formula  space group  functional  result
C6H6ClN5  P21  r2SCAN+rVV10  dE_g/dP 31.6 meV/GPa; calculated band gap volume deformation potential -0.53 eV; calculated volume deformation potential of the minimum direct band gap -0.18 eV; modulus of hydrostatic compression 16.8 GPa
Y₃BiO₆  Cmc2₁  DFT (r2SCAN)  dE_g/dP -29.8 meV/GPa; calculated band gap volume deformation potential 3.78 eV; calculated volume deformation potential of the minimum direct band gap 3.78 eV; modulus of hydrostatic compression 127 GPa
C15H9ClO  P21  r2SCAN+rVV10  dE_g/dP -173 meV/GPa; calculated band gap volume deformation potential 2.10 eV; calculated volume deformation potential of the minimum direct band gap 2.11 eV; modulus of hydrostatic compression 12.1 GPa
CaMg₄V₃O₁₂  Cc  r2SCAN+U  dE_g/dP -6.8 meV/GPa; calculated band gap volume deformation potential 0.82 eV; calculated volume deformation potential of the minimum direct band gap 0.90 eV; normalized volume derivative of the magnetic moment, (V/M)(dM/dV) 0.03; modulus of hydrostatic compression 122 GPa